DFT results

hexagonal HfC₂ (space group P6/mmm, #191), on the lattice of HfB2 by r²SCAN → density of states within about 0.2 eV of the Fermi energy 0.284 states/eV per atom, avg. Fermi velocity vF 8.530 10⁵ m/s
rock-salt zirconium nitride (space group Fm3̄m, #225), +1% uniaxial strain along [110] by vdW-DF2 → density of states within about 0.2 eV of the Fermi energy 0.375 states/eV per atom, avg. Fermi velocity vF 9.247 10⁵ m/s, strain energy 1.073 meV per atom, uniaxial stress (+ tensile, − compressive) 2.704 GPa
TaTiC2 (space group R-3m) by GGA-PBEsol → density of states within about 0.2 eV of the Fermi energy 0.294 states/eV per atom, avg. Fermi velocity vF 6.757 10⁵ m/s, Hill shear modulus 219.7 GPa, Young's modulus E in the Hill approximation 530.3 GPa, C11 591.6 GPa, C12 149.2 GPa
cubic MoTi (space group Pm3̄m, #221), on the lattice of TiRu by LDA → density of states within about 0.2 eV of the Fermi energy 1.387 states/eV per atom, avg. Fermi velocity vF 4.893 10⁵ m/s, orientationally averaged unscreened plasma frequency 9.589 eV, ρ × λ (directional average) 3.463 10⁻¹⁶ Ω m²
hexagonal Pd₅Ca (space group P6/mmm, #191) by GGA-PBEsol → density of states within about 0.2 eV of the Fermi energy 0.865 states/eV per atom, Hill shear modulus 60.59 GPa, Young's modulus E in the Hill approximation 158.5 GPa, C11 205.5 GPa, C12 94.25 GPa, C13 94.44 GPa
HfIr3 (space group Pm-3m) by r2SCAN+rVV10 → density of states within about 0.2 eV of the Fermi energy 0.652 states/eV per atom, avg. Fermi velocity vF 5.087 10⁵ m/s
trigonal Nb₂B (space group P3̄m1, #164) by BLYP → density of states within about 0.2 eV of the Fermi energy 0.727 states/eV per atom
BaCd (space group Pm-3m) by GGA-PBEsol → density of states within about 0.2 eV of the Fermi energy 0.707 states/eV per atom, avg. Fermi velocity vF 6.327 10⁵ m/s, orientationally averaged unscreened plasma frequency 4.667 eV, ρ × λ (directional average) 15.17 10⁻¹⁶ Ω m²
hexagonal Co₆WTa (space group P6̄m2, #187) by LDA → density of states within about 0.2 eV of the Fermi energy 0.967 states/eV per atom
tetragonal NbGeSb (space group P4/nmm, #129) by r²SCAN → density of states within about 0.2 eV of the Fermi energy 0.237 states/eV per atom, orientationally averaged unscreened plasma frequency 2.180 eV, Drude plasma frequency for light polarized in the basal plane 2.235 eV, c-axis Drude plasma frequency 2.066 eV, ρ × λ (directional average) 46.62 10⁻¹⁶ Ω m², (ρλ)_ab 42.37 10⁻¹⁶ Ω m²
tetragonal NiIn₂ (space group I4/mcm, #140), on the lattice of Zr2Ni by GGA-PBE (remark: doubtful) → density of states within about 0.2 eV of the Fermi energy 0.462 states/eV per atom
AlB2-type magnesium diboride (space group P6/mmm, #191), -1.5% uniaxial strain along [11-20] by RPBE → density of states within about 0.2 eV of the Fermi energy 0.234 states/eV per atom, avg. Fermi velocity vF 8.326 10⁵ m/s, strain energy 2.791 meV per atom, uniaxial stress (+ tensile, − compressive) -6.232 GPa
VMoC (space group I-4m2) by GGA-PBE → density of states within about 0.2 eV of the Fermi energy 0.749 states/eV per atom
NaCl-type hafnium carbide by LDA → density of states within about 0.2 eV of the Fermi energy 0.143 states/eV per atom, orientationally averaged unscreened plasma frequency 3.513 eV, ρ × λ (directional average) 27.69 10⁻¹⁶ Ω m²
tetragonal Ni₂YSi₂ (space group I4/mmm, #139) by r²SCAN → density of states within about 0.2 eV of the Fermi energy 0.582 states/eV per atom, orientationally averaged unscreened plasma frequency 5.067 eV, Drude plasma frequency for light polarized in the basal plane 4.586 eV, c-axis Drude plasma frequency 5.912 eV, ρ × λ (directional average) 10.39 10⁻¹⁶ Ω m², (ρλ)_ab 11.76 10⁻¹⁶ Ω m²
Ti3Pt (space group Pm-3n) by r²SCAN → density of states within about 0.2 eV of the Fermi energy 1.111 states/eV per atom
cubic ordered Ta₀.₅Nb₀.₅Mo (space group Fm3̄m, #225), on the lattice of TaWMo2 by GGA-PBEsol → density of states within about 0.2 eV of the Fermi energy 0.564 states/eV per atom, avg. Fermi velocity vF 8.398 10⁵ m/s, Hill shear modulus 101.9 GPa, Young's modulus E in the Hill approximation 271.3 GPa, C11 450.8 GPa, C12 175.8 GPa
tetragonal CuRuW₂ (space group I4/mmm, #139) by revPBE → density of states within about 0.2 eV of the Fermi energy 0.817 states/eV per atom, avg. Fermi velocity vF 3.401 10⁵ m/s
cubic Al₂CuCo (space group Fm3̄m, #225) by GGA-PBE → density of states within about 0.2 eV of the Fermi energy 0.538 states/eV per atom, avg. Fermi velocity vF 5.348 10⁵ m/s
NiAs-type nickel selenide by GGA-PBEsol → density of states within about 0.2 eV of the Fermi energy 0.624 states/eV per atom, avg. Fermi velocity vF 4.220 10⁵ m/s, Hill shear modulus 30.57 GPa, Young's modulus E in the Hill approximation 85.40 GPa, C11 190.5 GPa, C12 129.7 GPa
B2 YIr (space group Pm-3m) by GGA-PBEsol (remark: doubtful: the k-mesh, or the interpolation on it, may be too coarse) → density of states within about 0.2 eV of the Fermi energy 0.245 states/eV per atom, avg. Fermi velocity vF 2.318 10⁵ m/s
cubic cobalt monoboride (space group Pm3̄m, #221) by GGA-PBEsol → density of states within about 0.2 eV of the Fermi energy 0.411 states/eV per atom, avg. Fermi velocity vF 2.995 10⁵ m/s, Hill shear modulus 141.7 GPa, Young's modulus E in the Hill approximation 374.6 GPa, C11 580.1 GPa, C12 235.5 GPa
tetragonal W₂RhTa (space group P4/mmm, #123) by GGA-PBEsol → density of states within about 0.2 eV of the Fermi energy 1.018 states/eV per atom, avg. Fermi velocity vF 4.107 10⁵ m/s, orientationally averaged unscreened plasma frequency 6.357 eV, Drude plasma frequency for light polarized in the basal plane 6.451 eV, c-axis Drude plasma frequency 6.165 eV, ρ × λ (directional average) 6.478 10⁻¹⁶ Ω m²
white tin (tin), +2% biaxial strain in the (001) plane, other dimensions held by PBE+D3(BJ) → density of states within about 0.2 eV of the Fermi energy 0.501 states/eV per atom, avg. Fermi velocity vF 12.44 10⁵ m/s, mean biaxial stress (tension positive) 2.519 GPa